bare TiN(100), reaction Ru(EtCp)(NC4H4) → C11H12NRu* + H* (by C-H scission, on the surface's metal atoms; Ru(EtCp)(NC4H4) = (ethylcyclopentadienyl)(pyrrolyl)ruthenium) at a full inhibitor layer of acetic acid (bound by AcOH → C2H3O2* + ½ H2; 5.6 per nm²), less one molecule per cell,, 1.78 nm² cell | optB88-vdW//r2SCAN+rVV10 (remark: not checked against measurements; from a constrained structure, not a true saddle; its electronic state is in doubt) | reaction barrier from the adsorbed state 1.68 eV
chlorinated (-111) face of monoclinic-phase HfO2 with 2.3 singly coordinated and 6.9 bridging Cl ligands per nm², reaction Cl* + Hf(NEtMe)4 → NEtMe* + HfCl(NEtMe)3 (Hf(NEtMe)4 = tetrakis(ethylmethylamido)hafnium), 1.31 nm² supercell | r2SCAN+rVV10 (remark: this method missed its lab check on barriers; includes the strain of a crowded layer) | reaction barrier from the adsorbed state 1.59 eV | saddle-point energy relative to the isolated reactants 0.77 eV